Simulation summary

[r2SCAN+U] Br6CaCsPu (P-31c): local magnetic moment on Pu = 4.81 μ_B